Calculated properties

cubic Al3Fe5 in Im-3m; HSEsol; density of states within about 0.2 eV of the Fermi energy 0.231 states/eV per atom; spin polarisation near the Fermi level 0.18 %; maximum local spin moment 2.997 μ_B
orthorhombic Cu3IrTa4 in Pmmm, uniaxially strained by +1.5% along [010]; SG4; density of states within about 0.2 eV of the Fermi energy 0.736 states/eV per atom; strain energy 0.991 meV/atom; axial stress under uniaxial loading (tensile positive) 1.634 GPa
hexagonal tin(II) selenide (SnSe) in P-6m2; HSE06; density of states within about 0.2 eV of the Fermi energy 0.202 states/eV per atom; average band velocity magnitude at EF 7.387 10⁵ m/s
cubic GaMn3 in Pm-3m; MVS; density of states within about 0.2 eV of the Fermi energy 0.883 states/eV per atom; average band velocity magnitude at EF 2.425 10⁵ m/s; spin polarisation near the Fermi level -68.82 %; maximum local spin moment 3.447 μ_B [experiment: GaMn3 (D0_22, I4/mmm): ordered moment = 3.29 μB (for Mn, 2b site, total magnitude, tilted 21 deg from c-axis, neutron diffraction)]
LaAu2Cd2 in I4/mmm, on the lattice of LaAu2Zn2; r²SCAN; density of states within about 0.2 eV of the Fermi energy 0.541 states/eV per atom; VRH shear modulus G 16.67 GPa; Young's modulus (Voigt–Reuss–Hill average) 48.17 GPa; elastic modulus C11 141.1 GPa; elastic modulus C12 136.6 GPa; elastic modulus C13 146.5 GPa
Ta3Cr2 in I4/mmm; r²SCAN+rVV10; density of states within about 0.2 eV of the Fermi energy 1.146 states/eV per atom
tetragonal Ni2CaSb2 in I4/mmm; HSE12s; density of states within about 0.2 eV of the Fermi energy 0.324 states/eV per atom
orthorhombic CuSrBaP2 in Cmc21; PBEsol; density of states within about 0.2 eV of the Fermi energy 0.607 states/eV per atom
CaPdGaGe in R3m; vdW-DF2; density of states within about 0.2 eV of the Fermi energy 0.482 states/eV per atom; average band velocity magnitude at EF 5.603 10⁵ m/s
body-centered cubic titanium; PBEsol+SOC; density of states within about 0.2 eV of the Fermi energy 2.152 states/eV per atom; average band velocity magnitude at EF 3.115 10⁵ m/s
orthorhombic PtLaCd2 in Cmcm; r²SCAN; density of states within about 0.2 eV of the Fermi energy 0.393 states/eV per atom
trigonal CeAg2N2 in P-3m1; LDA; density of states within about 0.2 eV of the Fermi energy 0.200 states/eV per atom
orthorhombic Al4Cu2Rh in Cmmm; MS0; density of states within about 0.2 eV of the Fermi energy 0.237 states/eV per atom
tetragonal Pd3PtFe4 in P4/mmm; HISS; density of states within about 0.2 eV of the Fermi energy 0.309 states/eV per atom; spin polarisation near the Fermi level -37.25 %; maximum local spin moment 3.516 μ_B
Sr4GaSi3 in Pmm2; MS2; density of states within about 0.2 eV of the Fermi energy 0.290 states/eV per atom
monoclinic Ge3Si4 in C2/m, at the lattice parameters of Pt3Si4; PBEsol; density of states within about 0.2 eV of the Fermi energy 0.406 states/eV per atom